Simulation summary

HfCp2Cl2 adsorbed on α-cristobalite SiO2(101) with 4.9 single silanols per nm² (coverage 0.61 per nm², intact) was studied in r2SCAN+rVV10, where its deformation energy of the surface equals 0.17 eV, its deformation energy of the adsorbate equals 0.02 eV, its interaction energy of the deformed adsorbate and surface equals -1.10 eV and its nonlocal dispersion term of the adsorption energy equals -0.45 eV. H$_{2}$O adsorbed on CH$_{3}$-terminated Si(111), with one CH$_{3}$ on each top Si atom (coverage 0.87 per nm², intact) was studied in r2SCAN+rVV10, where its deformation energy of the surface equals 0.00 eV, its deformation energy of the adsorbate equals 0.00 eV, its interaction energy of the deformed adsorbate and surface equals -0.13 eV, its nonlocal dispersion term of the adsorption energy equals -0.05 eV, its zero-point energy change on adsorption equals 0.03 eV and its highest harmonic wavenumber of the adsorbate equals 3890 cm-1. SiMeCl3 adsorbed on bare α-Al2O3(0001) (coverage 0.73 per nm², intact) was studied in r2SCAN+rVV10 (remark: at best metastable, as a reacted form is lower in r2SCAN+rVV10), where its deformation energy of the surface equals 0.16 eV, its deformation energy of the adsorbate equals 0.08 eV, its interaction energy of the deformed adsorbate and surface equals -1.16 eV and its nonlocal dispersion term of the adsorption energy equals -0.35 eV.